First-principles data

crystal & space group & system & theory & remark & result \\
\hline
amorphous HfO2 with a surface OH density of 6.7 nm⁻² & - & band of the O-H stretch of OH bonded to Hf (one mode per cell), 1.2 nm² per periodic cell & rev-vdW-DF2 & one small patch, and a learned potential made the glass & mean length of the stretching bonds 0.969 Å \\
low-cristobalite SiO2(101) carrying 4.9 surface-bound NH2 species per nm² & - & reaction N-H* + RuO4 → N-RuO3(OH)*, in-plane cell area 1.63 nm² & HSE06-D3(BJ)//r2SCAN+rVV10 & not checked against measurements; the slab has a lower form; the surface is metastable, as it has a lower form & reaction energy (from the separated reactants to the adsorbed products, with the surface annealed) 0.36 eV \\
substitutional W at a site 4.4 Å below the Mo(110) surface & - & - & RPBE on rescaled rev-vdW-DF2 geometries & the same calculation in rev-vdW-DF2 missed its lab check on pure metals & substitution energy (W taken from solid W, Mo returned to solid Mo) 0.00 eV \\
adsorbed CH2C(CH)OH on Rh(111) & - & - & rev-vdW-DF2 & - & shortest bond from adsorbate C to surface Rh 2.01 Å; longest C-H bond length within the adsorbate 1.12 Å; longest C-C bond length within the adsorbate 1.47 Å; C-O bond length within the adsorbate 1.37 Å; O-H bond length within the adsorbate 0.98 Å \\
β-Ga2O3 & C2/m & technetium substituting for gallium, gallium site having 6 oxygen neighbours, mean distance 2.00 Å, excess of spin-up over spin-down worth 1 μB at charge +3 and 2 μB at charge +2, charge +3 relaxed to a metastable form & HISS & such values missed their lab check & emission width at 0 K (electron capture at charge +3) 0.54 eV \\
InGaZnO4 (amorphous, quench rate = 270 K/ps) & - & O atom (bonded to 2 In and 1 Ga; 3.10 Å from the defect) at an O vacancy (charge +2; the missing O was bonded to 1 In, 1 Ga and 2 Zn; nearest metals Zn at 1.6 Å, In at 2.3 Å, Zn at 2.3 Å, Ga at 2.7 Å and In at 3.4 Å) & LAK on r2SCAN geometries & such values missed their lab check; a learned potential made the glass & quadrupole coupling C_Q of ¹⁷O 4.19 MHz \\
pristine Ru(0001) & - & reaction HfCp2Cl2 → C10H9Cl2Hf* + H* (by C-H scission; HfCp2Cl2 = dichlorobis(cyclopentadienyl)hafnium) at a full inhibitor layer of acetylacetone (enol) (bound by Hacac → C5H7O2* + ½ H2; 2.5 per nm²), less one molecule per cell,, in-plane cell area 1.57 nm² & r2SCAN+rVV10 & not checked against measurements & transition-state energy (relative to the separated reactants) -0.30 eV; activation barrier (from the adsorbed state) 0.86 eV; shift of the transition-state energy by the inhibitor (inhibited less uninhibited surface, each at its best site) 1.80 eV; reaction energy (from the separated reactants to the adsorbed products) -0.68 eV \\
hexagonal GaN & - & tungsten in an interstitial position, M_tot = 0 μ_B at q = +6, M_tot = 1 μ_B at q = +5, metastable state at q = +5 & DFT-HSE06 & the same atoms are lower as another defect; an unsure charge correction; such energies were too low in their lab check & vertical emission energy if radiative (electron capture at charge +6) 2.19 eV; vertical photoionization energy (hole release from charge +6) 1.02 eV \\
amorphous InGaZnO_x (In/Ga/Zn molar ratio 5/1/6) & - & O atom (bonded to 2 In and 2 Zn; 3.14 Å from the defect) at an O vacancy (charge 0; the missing O was bonded to 1 In and 3 Zn; nearest metals In at 1.5 Å, Zn at 1.8 Å, Zn at 1.9 Å, Zn at 2.6 Å and Zn at 3.0 Å) & DFT-r2SCAN & such values missed their lab check; a learned potential made the glass & quadrupole coupling C_Q of ¹⁷O 2.36 MHz; field-gradient asymmetry η 0.62 \\
slab of Si(110) whose top-layer atoms are each capped with one H & - & etch step (*Si)(*SiH)SiH2 + H(g) → (*SiH)SiH3 + *Si• (H• breaking the Si-Si back bond; once the site has reacted with 1 H2), A_cell = 1.25 nm² & HSE06-D3(BJ)//r2SCAN+rVV10 & not checked against measurements & reaction energy (from the separated reactants to the product) -1.37 eV \\
bare C54 TiSi2(001) surface & - & reaction pyridine → C5H4N* + H* (by C-H scission), 1.57 nm² supercell, gas pressure 10 Pa & transition-state theory on r2SCAN+rVV10 & this method missed its lab check on sticking probabilities; other bonds change too; the slab has a lower form & Arrhenius activation energy of the reaction from the adsorbed state (250 °C) 0.45 eV; log10 of the prefactor of the reaction from the adsorbed state in s⁻¹ (250 °C) 13.3; log10 of the rate constant of the reaction from the adsorbed state in s⁻¹ (250 °C) 8.9; log10 of the reverse rate constant in s⁻¹ (250 °C) 7.4; log10 of the reaction probability per collision (250 °C) 0.0 \\
amorphous InGaZnO_x (In/Ga/Zn molar ratio 1/2/1) & - & O atom (of a hydroxyl; neighbours Ga at 1.92 Å (which has 4 O), Ga at 1.99 Å (5 O); H at 0.981 Å; 0.98 Å from the defect) at interstitial H (charge +1; as a hydroxyl; nearest metals Ga at 2.4 Å, Ga at 2.4 Å, Ga at 2.7 Å, Ga at 2.8 Å and Ga at 3.2 Å) & LAK ΔSCF on r2SCAN geometries & a learned potential made the glass; includes a lasting rearrangement of the glass; without the cell's charged background, about 0.2 eV higher per unit of positive charge & core-level O 1s binding-energy shift (relative to its element's mean in the defect-free film) 1.47 eV \\
amorphous InGaZnO_x (In/Ga/Zn molar ratio 2/2/1) & - & O atom (bonded to 2 In, 1 Ga and 1 Zn at 1.96 to 2.30 Å), defect-free, melt-quenched sample 5 & LAK on r2SCAN geometries & such values missed their lab check; a learned potential made the glass & quadrupole coupling C_Q of ¹⁷O 1.44 MHz \\
a-Al2O3 (7.2 OH/nm²) & - & reaction [C4H10O3P]* + Ru(tmm)(CO)3 → [C4H10O3P]Ru(tmm)(CO)2* + CO (Ru(tmm)(CO)3 = tricarbonyl(trimethylenemethane)ruthenium) at a full inhibitor layer of butylphosphonic acid (bound by BuPO3H2 + OH* → PC4H10O3* + H2O; 5.4 per nm²), less one molecule per cell,, 1.11 nm² supercell, gas pressure 10 Pa & transition-state theory on rev-vdW-DF2//r2SCAN+rVV10 & not checked against measurements; one patch of a glass that a learned potential made; the reference layer relaxed to a lower form; the slab has a lower form; with estimated vibrations & log10 of the net rate per site in s⁻¹, ignoring competing reactions (150 °C) -16.1; log10 of the net rate per site in s⁻¹, ignoring competing reactions (250 °C) -13.3; log10 of the net rate per site in s⁻¹, ignoring competing reactions (350 °C) -11.4 \\
gaseous ZrCl3 & - & name: zirconium trichloride & binary-encounter-Bethe (BEB) theory on Hartree-Fock orbitals with an ωB97M-V threshold & not checked against measurements; Hartree-Fock's electronic state may differ from DFT's & peak total electron-impact ionization cross section 13.1 Å²; electron energy at the peak of the ionization cross section 70 eV \\
amorphous Ga-Zn oxide (Ga:Zn = 1:1) & - & H atom (of a hydroxyl; nearest O at 0.979 and 1.93 Å; its O has Ga at 1.86 Å (which has 4 O), Zn at 2.14 Å (5 O)) at interstitial H (charge -1; as a hydroxyl; nearest metals Ga at 2.3 Å, Zn at 2.5 Å, Zn at 2.8 Å, Zn at 2.9 Å and Zn at 3.0 Å) & HSE06 on r2SCAN geometries & such values missed their lab check, which had only other elements; a learned potential made the glass; metals trap two of the electrons, and in HSE06 such forms are almost never as stable as charge +1; includes a lasting rearrangement of the glass & quadrupole coupling C_Q of ²H 0.254 MHz; field-gradient asymmetry η 0.12 \\
amorphous In-Ga-Zn oxide (In:Ga:Zn = 4:1:1) & - & O atom (bonded to 3 In; 3.86 Å from the defect) at interstitial H (charge +1; as a hydroxyl; nearest metals Zn at 2.5 Å, In at 2.6 Å, Ga at 2.6 Å, In at 2.7 Å and In at 3.0 Å) & DFT-r2SCAN & such values missed their lab check; a learned potential made the glass; the sign means little, as η is near 1 & quadrupole coupling C_Q of ¹⁷O 5.16 MHz; field-gradient asymmetry η 0.94 \\
adsorbed Al(C2H5) on Al/Rh-terminated RhAl(110) & - & - & rev-vdW-DF2 & - & net Bader charge on the adsorbate 1.07 e; work function change on adsorption (one adsorbate per 1.01 nm²) -0.35 eV; highest harmonic wavenumber of the adsorbate 2992 cm-1 \\
aqueous [Ti(C5H7O2)(OH)3(H2O)] & - & distorted octahedral, singlet, ligand bound by 2 carbonyl O; ligand, in any protonation state: acetylacetonate & ωB97M-V/SMD//B3LYP-D4 with no outer waters & - & intrinsic atomic orbital charge on Ti 1.47 e; intrinsic atomic orbital charge on the acetylacetonate ligand -0.41 e; mean intrinsic atomic orbital charge per hydroxide ligand -0.39 e; intrinsic atomic orbital charge on the water ligand 0.12 e; intrinsic atomic orbital charge on the most positive H 0.427 e \\
Re adatom on free-standing graphene with a F-passivated six-atom pore (one ring missing), one F on each of the 6 rim atoms & - & - & HSE06+rVV10 on r2SCAN+rVV10 geometries & the same calculation in r2SCAN+rVV10 missed its lab check; a second code binds it more weakly & energy relative to the free atom (at the transition state for passing through) 0.89 eV \\
Hf2Ni2Sn & P4/mbm & crystal structure from r2SCAN & PBEsol + Boltzmann transport with a constant mean free path & not checked against measurements & transverse orbital magnetoresistance Δρ/ρ (averaged over three axes, with field times mean free path at 100 T nm) 1.2 %; transverse orbital magnetoresistance Δρ/ρ (averaged over three axes, with field times mean free path at 1000 T nm) 38 %; longitudinal orbital magnetoresistance Δρ/ρ (averaged over three axes, with field times mean free path at 100 T nm) 0.79 %; longitudinal orbital magnetoresistance Δρ/ρ (averaged over three axes, with field times mean free path at 1000 T nm) 20 % \\
Ni(CO)4 on the bare copper (111) surface & - & adsorbed as the whole molecule, 1.14 per square nanometre & r2SCAN+rVV10 & this method missed its lab check & adsorption energy (negative if bound) -1.19 eV \\
NiSi & Pnma & B migration by the interstitial mechanism, at the highest saddle for diffusion along [100], B next to 3 Si and 3 Ni & DFT-r2SCAN & - & vibrational energy ħω of B in the fixed host (lower of two modes across the path) 74 meV; vibrational energy ħω of B in the fixed host (higher of two modes across the path) 100 meV \\
gas-phase dissociative ionization e⁻ + Ru(allyl)Cl(CO)3 → Ru(allyl)(CO)3⁺ + Cl + 2 e⁻ & - & - & PBE0-D3(BJ)//ωB97X-D3(BJ) & not checked against measurements & thermochemical threshold energy at 0 K 10.22 eV \\